Compound; Space group; Case; Method; Remark; Result
TiSTe; R-3m, rhombohedral; free-standing 2D crystal, 2 monolayers; MS-PBEl; -; electronic density of states near the Fermi level (within about 0.2 eV) 0.439 states/eV per atom
Pt5Cu; C2/m, monoclinic; (110) surface plane, 10.7 Å thick layer; WC; -; electronic density of states near the Fermi level (within about 0.2 eV) 1.331 states/eV per atom
ScIrGa; Pnma, orthorhombic; (100) surface plane, 12.6 Å thick layer; r2SCAN+rVV10; -; electronic density of states near the Fermi level (within about 0.2 eV) 0.601 states/eV per atom
Ta5Au; Cmmm, orthorhombic; (100) surface plane, 3.4 Å thick layer; MS-B86bl; doubtful; electronic density of states near the Fermi level (within about 0.2 eV) 1.220 states/eV per atom
HfZrMo; I4mm, tetragonal; (100) surface plane, 8.4 Å thick layer; SG4; -; electronic density of states near the Fermi level (within about 0.2 eV) 1.362 states/eV per atom
Fe2PtAu; -; (110) thin film, around 8 Å in thickness; DFT (LDA); -; "electronic density of states near the Fermi level (within about 0.2 eV) 0.947 states/eV per atom; spin polarization around the Fermi energy -52.25 %; maximum spin magnetic moment on a single atom 2.937 μ_B"
MnCuGa; P-62m; -; DFT-r2SCAN; -; "electronic density of states near the Fermi level (within about 0.2 eV) 0.468 states/eV per atom; spin polarization around the Fermi energy -36.08 %; maximum spin magnetic moment on a single atom 3.777 μ_B"
ZrRu2Si2; I4/mmm, tetragonal; (100) surface plane, 4.1 Å thick layer; HISS; -; electronic density of states near the Fermi level (within about 0.2 eV) 0.683 states/eV per atom
Mg2PdAu8; C2/m, monoclinic; (110) surface plane, 7.8 Å thick layer; DFT-r2SCAN; -; electronic density of states near the Fermi level (within about 0.2 eV) 0.304 states/eV per atom
MgScIrNi; F-43m, cubic; (110) surface plane, 11.0 Å thick layer; DFT-r2SCAN; -; electronic density of states near the Fermi level (within about 0.2 eV) 0.478 states/eV per atom
AgCuZn2; I-4m2, tetragonal; -; DFT (LDA); -; "electronic density of states near the Fermi level (within about 0.2 eV) 0.226 states/eV per atom; average v_F 12.31 10⁵ m/s"
NiCuTe; P4/nmm, tetragonal; -; DFT-PBEsol; -; "electronic density of states near the Fermi level (within about 0.2 eV) 0.491 states/eV per atom; VRH shear modulus G 38.45 GPa; Young's modulus (Voigt–Reuss–Hill average) 103.7 GPa; C11 170.5 GPa; C12 65.88 GPa; C13 93.29 GPa"
SrLaO4; Cm, monoclinic; (010) surface plane, 4.1 Å thick layer; r2SCAN+D3(BJ)-ATM; -; electronic density of states near the Fermi level (within about 0.2 eV) 1.196 states/eV per atom
WPd12; Im-3, cubic; (001) surface plane, 3.7 Å thick layer; DFT-PBEsol; -; electronic density of states near the Fermi level (within about 0.2 eV) 1.331 states/eV per atom
LaAg2Al2; I4/mmm, tetragonal; (100) surface plane, 4.5 Å thick layer; DFT-PBEsol; -; electronic density of states near the Fermi level (within about 0.2 eV) 0.919 states/eV per atom
TaNb2Si6; C222, orthorhombic; (001) surface plane, 6.6 Å thick layer; MS-B86bl; -; electronic density of states near the Fermi level (within about 0.2 eV) 0.813 states/eV per atom
LaSc2Al2; P4/mbm, tetragonal; -; DFT-r2SCAN; -; electronic density of states near the Fermi level (within about 0.2 eV) 0.834 states/eV per atom
Ni2CuIn2; P-3m1; (10-10) surface, 14.3 Å film; DFT (LDA); -; electronic density of states near the Fermi level (within about 0.2 eV) 0.578 states/eV per atom
Zr2NiCu; P21/m, monoclinic; (010) surface plane, 8.3 Å thick layer; DFT-PBEsol; -; electronic density of states near the Fermi level (within about 0.2 eV) 0.995 states/eV per atom
Ti6CO2; Pnnm, orthorhombic; (001) surface plane, 17.8 Å thick layer; DFT-HSE06; -; electronic density of states near the Fermi level (within about 0.2 eV) 0.421 states/eV per atom
Fe4Co3; -; (001) thin film, ~10 Å slab cut parallel to {100} of the cubic parent structure, with Cr occupying the outermost Fe sites; DFT-PBEsol; -; "electronic density of states near the Fermi level (within about 0.2 eV) 1.122 states/eV per atom; maximum spin magnetic moment on a single atom 2.796 μ_B"
La4AuBr5; C2/m, monoclinic; (010) surface plane, 6.1 Å thick layer; vdW-DF2; -; electronic density of states near the Fermi level (within about 0.2 eV) 0.814 states/eV per atom
Ti4CoBi2; I4/mcm, tetragonal; (101) surface plane, 8.7 Å thick layer; HSEsol; -; electronic density of states near the Fermi level (within about 0.2 eV) 0.532 states/eV per atom
Mn2Hg5; P4/mbm, tetragonal; (100) surface plane, 14.6 Å thick layer; DFT-PBEsol; -; "electronic density of states near the Fermi level (within about 0.2 eV) 0.641 states/eV per atom; spin polarization around the Fermi energy -41.86 %; maximum spin magnetic moment on a single atom 3.833 μ_B"